Calculated properties

| compound | space group | case | theory | remark | result |
|---|---|---|---|---|---|
| Zr5FePt2 | Pbam | (010) surface, 10.3 Å film | rMS-RPBEl | - | work function Φ 3.3 eV |
| intermetallic Ni3Al2 | Fdd2 | - | EAM (force field) | - | lowest Γ-point phonon frequency excluding acoustic modes (imaginary reported as negative) 71.21 1/cm |
| intermetallic Au4Cu5Zn | - | (100) slab, ≈13-Å-thick layer, indices in the ordered crystal's lattice basis | GGA-PBEsol | - | work function Φ 4.8 eV |
| rutile ruthenium dioxide | - | Na_{Ru} defect, substitution level 1/8 | HSE | - | D(E) averaged from about 0.4 eV below to about 0.4 eV above E_F 0.260 states/eV per atom |
| Pd2NiAu3Sn6 | C2/m | (100) surface, 10.8 Å film | OFR2 | - | work function Φ 4.2 eV |
| aluminum rhodium oxide (Al11RhO18) | P-1 | distant pair | r²SCAN | - | defect pairing energy (negative when pairing is favourable) -0.061 eV |
| ReB2-type tungsten diboride | - | (10-10) slab, 5.0 Å slab | r²SCAN | - | ⟨d_NN⟩ 1.811 Å; slab thickness between the outermost nuclei 3.195 Å; minimum atomic pair distance r_min 1.606 Å |
| B2 PdAl | - | Zr_{Pd} defect, substitution level 1/16 | r²SCAN | doubtful | substitutional energy 2.2 eV |
| intermetallic MgGa2Al2 | I4/mmm | (100) slab, 4.1 Å slab | r²SCAN | doubtful | work function Φ 4.2 eV |
| indium gallium aluminum oxide (InGa2AlO6) | R-3 | (11-20) slab, 5.2 Å slab | DFT-LDA | - | conduction band minimum below the vacuum level 5.4 eV |
| Sb3SeS2 | P1 | - | r2SCAN+D3(BJ) | doubtful: it includes the strain energy of another functional's geometry | enthalpy of mixing ΔH_mix from the Imm2 end members SbSe and SbS 3.214 meV atom⁻¹ |
| Fe2Co5Pt | R3m | - | GGA-PBEsol | - | D(E) averaged from about 0.4 eV below to about 0.4 eV above E_F 1.163 states/eV per atom; spin polarization ratio near the Fermi energy -49.15 %; largest local spin magnetic moment μ_spin 2.526 μ_B |